Computed values

wurtzite AlN with Ca on 16.7% of the cation sites and Ti on 16.7% of the cation sites, (0001) film at 0% biaxial strain, one quasi-random Al32Ca8Ti8N48 cell by r2SCAN+rVV10 → mean Z*_⊥(N), perpendicular to c -2.71 e, mean Z*_33 of N (3 ∥ c) -2.83 e
wz-AlN:Zn,Si with 8.33% Zn and 8.33% Si as percentages of all cation sites, (0001) growth plane, -1% biaxial strain, disorder represented by a single quasi-random Al₄₀Zn₄Si₄N₄₈ supercell by r2SCAN+rVV10 → mean Z*_⊥(N), perpendicular to c -2.53 e, mean Z*_33 of N (3 ∥ c) -2.68 e
wurtzite AlN with Zn on 16.7% of the cation sites and Hf on 16.7% of the cation sites, (0001) film at +2% biaxial strain, one quasi-random Al32Zn8Hf8N48 cell by r2SCAN+rVV10 → mean Z*_⊥(N), perpendicular to c -2.67 e, mean Z*_33 of N (3 ∥ c) -2.91 e
wz-GaN:Ca,Ti with 25% Ca and 25% Ti as percentages of all cation sites, fully relaxed, single Ga₂₄Ca₁₂Ti₁₂N₄₈ SQS by r2SCAN+rVV10 → mean Z*_⊥(N), perpendicular to c -2.85 e, mean Z*_33 of N (3 ∥ c) -2.92 e
wurtzite AlN with Zn on 8.33% of the cation sites and V on 4.17% of the cation sites, stress-free, one quasi-random Al42Zn4V2N48 cell by r2SCAN+rVV10 → mean Z*_⊥(N), perpendicular to c -2.55 e, mean Z*_33 of N (3 ∥ c) -2.70 e
wz-GaN:Zn,Zr with 16.7% Zn and 16.7% Zr as percentages of all cation sites, (0001) growth plane, 0% biaxial strain, disorder represented by a single quasi-random Ga₃₂Zn₈Zr₈N₄₈ supercell by r2SCAN+rVV10 → mean Z*_⊥(N), perpendicular to c -2.79 e, mean Z*_33 of N (3 ∥ c) -2.95 e
wz-AlN:Ga,Gd with 16.7% Ga and 16.7% Gd as percentages of all cation sites, fully relaxed, single Al₃₂Ga₈Gd₈N₄₈ SQS by r2SCAN+rVV10 → mean Z*_⊥(N), perpendicular to c -2.71 e, mean Z*_33 of N (3 ∥ c) -2.83 e
Al₀.₇₅Sc₀.₂₅N (wurtzite), Hf content 6.25% of cation sites, compensating cation vacancies 2.08% of cation sites, (0001) growth plane, -2% biaxial strain, disorder represented by a single quasi-random Al₃₂Sc₁₂Hf₃N₄₈ supercell by r2SCAN+rVV10 → mean Z*_⊥(N), perpendicular to c -2.74 e, mean Z*_33 of N (3 ∥ c) -2.92 e
wz-GaN:Sr,Si with 8.33% Sr and 8.33% Si as percentages of all cation sites, fully relaxed, single Ga₄₀Sr₄Si₄N₄₈ SQS by r2SCAN+rVV10 → mean Z*_⊥(N), perpendicular to c -2.68 e, mean Z*_33 of N (3 ∥ c) -2.81 e
wz-AlN:Mg,Ta with 25% Mg and 12.5% Ta as percentages of all cation sites, (0001) growth plane, 0% biaxial strain, disorder represented by a single quasi-random Al₃₀Mg₁₂Ta₆N₄₈ supercell by r2SCAN+rVV10 → mean Z*_⊥(N), perpendicular to c -2.57 e, mean Z*_33 of N (3 ∥ c) -2.77 e
wz-AlN:Zn,Hf with 8.33% Zn and 8.33% Hf as percentages of all cation sites, (0001) growth plane, +1% biaxial strain, disorder represented by a single quasi-random Al₄₀Zn₄Hf₄N₄₈ supercell by r2SCAN+rVV10 → mean Z*_⊥(N), perpendicular to c -2.60 e, mean Z*_33 of N (3 ∥ c) -2.81 e
Al₀.₆₇Sc₀.₃₃N (wurtzite), Hf content 12.5% of cation sites, compensating cation vacancies 4.17% of cation sites, fully relaxed, single Al₂₄Sc₁₆Hf₆N₄₈ SQS by r2SCAN+rVV10 → mean Z*_⊥(N), perpendicular to c -2.83 e, mean Z*_33 of N (3 ∥ c) -3.14 e
wurtzite GaN with Mg on 25% of the cation sites and W on 8.33% of the cation sites, stress-free, one quasi-random Ga32Mg12W4N48 cell by r2SCAN+rVV10 → mean Z*_⊥(N), perpendicular to c -2.56 e, mean Z*_33 of N (3 ∥ c) -2.73 e
wz-AlN:Mg,Ta with 25% Mg and 12.5% Ta as percentages of all cation sites, fully relaxed, single Al₃₀Mg₁₂Ta₆N₄₈ SQS by r2SCAN+rVV10 → mean Z*_⊥(N), perpendicular to c -2.57 e, mean Z*_33 of N (3 ∥ c) -2.77 e
wz-AlN:B,Lu with 8.33% B and 8.33% Lu as percentages of all cation sites, fully relaxed, single Al₄₀B₄Lu₄N₄₈ SQS by r2SCAN+rVV10 → mean Z*_⊥(N), perpendicular to c -2.58 e, mean Z*_33 of N (3 ∥ c) -2.73 e
wz-AlN:Be,Ti with 16.7% Be and 16.7% Ti as percentages of all cation sites, fully relaxed, single Al₃₂Be₈Ti₈N₄₈ SQS by r2SCAN+rVV10 → mean Z*_⊥(N), perpendicular to c -2.65 e, mean Z*_33 of N (3 ∥ c) -2.87 e